First-principles data

With binary-encounter-Bethe (BEB) theory on Hartree-Fock orbitals with an ωB97M-V threshold, we obtain for gaseous Fe(cod) (name: (1,5-cyclooctadiene)iron) (remark: not checked against measurements; spin-contaminated) a ⟨σ_ion v⟩ for Maxwellian electrons at kT_e = 2 eV of 1.7e-15 m³/s, a ⟨σ_ion v⟩ for Maxwellian electrons at kT_e = 3 eV of 8.5e-15 m³/s, a ⟨σ_ion v⟩ for Maxwellian electrons at kT_e = 5 eV of 4e-14 m³/s and a ⟨σ_ion v⟩ for Maxwellian electrons at kT_e = 10 eV of 1.8e-13 m³/s.
Calculations on an O atom (neighbours In at 2.06 Å (which has 5 O), In at 2.12 Å (6 O), In at 2.35 Å (6 O)) in In₂O₃ in the amorphous phase (defect-free, quenched sample 5, 1 eV broadening, energy scale calibrated to ZnO's measured peak) with r²SCAN with half a core hole (remark: such values missed their lab check; a learned potential made the glass) yield a photon energy at which the O K-edge absorption cross section first reaches 0.25 Mb of 530.36 eV, an O K-edge XAS centroid (528–548 eV) of 538.36 eV, an O K-edge XANES peak energy (peak 1 of 3) of 532.3 eV, a hν at the 2nd of 3 O K-edge absorption maxima of 535.5 eV and an O K-edge XAS peak energy E_peak (3rd of 3) of 538.9 eV.
With PBE0-D3(BJ)//ωB97X-D3(BJ), we obtain for the gas-phase reaction GaH₂(CH₃) + H₂ → GaH₃ + CH₄ (remark: the same calculation in ωB97M-V missed its lab check on activation energies) an enthalpy of activation at 298 K (singlet pathway, from separated reactants) of 114.7 kJ mol⁻¹.
Calculations on one impact of a neutral 50 eV Ar atom on Si(100)-(2×1), with one H on each dimer atom (incident along the normal, on a line that passes 0.35 Å from H 1.4 Å above the top and 0.28 Å from Si at the top, slab at 0 K) with r²SCAN molecular dynamics (remark: not checked against measurements; not converged with the k-mesh; one trajectory, not a mean) yield a number of lost slab bonds between the atoms that remain, after relaxing of 6 and a new-bond count of the slab between retained atoms, after relaxing of 7.
With LAK on r²SCAN geometries, we obtain for an O atom (bonded to 2 In and 2 Zn at 1.99 to 2.19 Å) in amorphous In-Ga-Zn-O (In:Ga:Zn = 2:1:2) (defect-free, quenched sample 6) (remark: such values missed their lab check; a learned potential made the glass) a ¹⁷O NMR quadrupolar coupling parameter C_Q of 1.62 MHz.
Calculations on the band of the Ge-H stretch of GeH bonded to three Ge (5 modes per cell) at the reacting site before the step Ge-H* + Hf(NMe2)4 → Ge-Hf(NMe2)3* + HNMe2 on H-passivated Ge(111) surface with one H bonded to each top-layer Ge (1.2 nm² cell) with PBEsol yield an intensity-weighted mean harmonic frequency of 1990 1/cm.
With HSE06-D3(BJ) on r²SCAN+rVV10 geometries, we obtain for one N atom on freestanding graphene with an SW defect (remark: barely checked against measurements) an energy released on binding the free atom at its most stable site of 3.49 eV.
With DD-r²SCAN, we obtain for a substitutional Tc impurity at the Ga site in cubic gallium monophosphide (in its lowest form at each charge) (remark: not checked against measurements) an isotropic elastic dipole in charge state +1 with the Fermi level at the VBM (positive for lattice expansion) of 0.1 eV.